Simulation summary

In2SbAs [P-4m2, No. 115] by optB88-vdW (remark: doubtful: the k-mesh, or the interpolation on it, may be too coarse) -> Hill shear modulus 17.70 GPa, VRH-averaged elastic modulus E 46.62 GPa, ν (Hill average) 0.317, speed of sound (longitudinal, polycrystalline) 3.523 km/s, aggregate shear-wave velocity V_S 1.825 km/s, Debye temperature from elastic constants 189.1 K
NiPS3 [C2/m, No. 12] by r2SCAN+rVV10 (remark: not the ground state) -> magnetic moment per atom 0.4 Bohr magnetons per atom
ZnCdTe2 [R3m, No. 160], neutral Te vacancy (next to 1 Cd and 3 Zn), 28-atom supercell, elemental reference states by DFT (r2SCAN) -> formation enthalpy 3.0 eV
Sn3Se5S, freestanding sheet by HSE06@PBE (remark: doubtful) -> electron affinity 5.0 eV